formula & symmetry & system & functional & remark & result \\
\hline
CeNiHg & P-62m & - & r2SCAN+rVV10 & - & DOS within ~0.2 eV of EF 1.322 states/eV per atom \\
CrMn2ZnO6 & R3, #146 & - & r²SCAN & doubtful: the cell's symmetry or starting geometry may have kept it from a lower structure & DOS within ~0.2 eV of EF 0.209 states/eV per atom; spin polarization ratio near the Fermi energy 100 % \\
MgZr4N5 & Immm & - & GGA-PBEsol & - & DOS within ~0.2 eV of EF 0.245 states/eV per atom \\
TaN & P63/mmc & on the lattice of HfN & LAK & - & DOS within ~0.2 eV of EF 0.200 states/eV per atom \\
RuTi2O6 & P312 & on the lattice of TaTi2O6 & LDA & - & DOS within ~0.2 eV of EF 0.478 states/eV per atom; spin polarization ratio near the Fermi energy -40.47 %; maximum site-projected spin moment 1.127 Bohr magnetons \\
GaAu2RhSc4 & R-3m, #166 & pressure: 1.5 GPa & GGA-PBEsol & - & DOS within ~0.2 eV of EF 0.650 states/eV per atom \\
Ir2PtGe4 & R-3m, #166 & - & GGA-PBEsol & - & DOS within ~0.2 eV of EF 0.355 states/eV per atom \\
Ni2Se3 & R-3m, #166 & in the Pd2Se3 lattice & r2SCAN+rVV10 & - & DOS within ~0.2 eV of EF 0.572 states/eV per atom \\